Within RPBE, the CoAuSn2(02-21) surface (#164) (non-spin-polarized) is found to have a surface energy γ of 0.79 J/m². the La2Cd2Zn15(11-20) surface (#166) was studied in r2SCAN meta-GGA, where its surface energy γ equals 1.13 J/m². Within r2SCAN meta-GGA, the (20-21) surface of YRu3Si2 (P6/mmm) is found to have a surface energy γ of 1.95 J/m². Within r2SCAN+rVV10, the (010) surface of SnTe5 (P2/m) is found to have a surface energy γ of 0.41 J/m². the Hf2ZrFe9(11-26) surface (#166) was studied in r2SCAN meta-GGA, where its surface energy γ equals 2.48 J/m². the Hf7IrO16(010) surface (#1) was studied in r2SCAN meta-GGA (remark: may be polar), where its surface energy γ equals 1.41 J/m². Within r2SCAN+U, the ordered BaSr0.125Ca0.875MoF7(011) surface (#1) (remark: perhaps lowered by a distortion) is found to have a surface energy γ of 0.52 J/m². The (011) surface of Ba2MgCu2 (Immm) (another cut) was studied in r2SCAN meta-GGA, where its surface energy γ equals 0.49 J/m².